Simulation summary

HISS predicts that MgAuZn2Se4 in I-42m (ε_biax = +2.4% in the (001) plane) has a volume of 24.5 Å³/atom.